Calculated properties

At the PBE+D3(BJ) level, rhombohedral W<sub>2</sub>Ta<sub>2</sub>O<sub>11</sub> (R-3m) shows a mass density of 6.336 g/cm^3, a mean distance to the closest neighbouring atom of 1.823 Å, a lattice parameter a of 5.680 Å and an average bond length from W to its 4 closest atoms of 1.785 Å. According to DFT-PBEsol, the orthorhombic distrontium copper trioxide(010) surface (Immm) (6.0 Å thick layer) has a work function of 3.07 eV. According to DFT (LDA), a neutral vacant tin site (Va<sub>Sn</sub>) (site 1 of 2) in monoclinic SnGeSiN<sub>4</sub> (Pm) (supercell of 28 atoms) has a M<sub>tot</sub> per cell of 3.999 μB and a highest spin moment of any atom of 0.799 μB. According to r2SCAN+D3(BJ), trigonal ordered In<sub>0.5</sub>Ga<sub>0.5</sub>Se (P3m1) (remark: doubtful: it includes the strain energy of another functional's geometry) has a ΔE<sub>f</sub> of -0.64 eV/atom.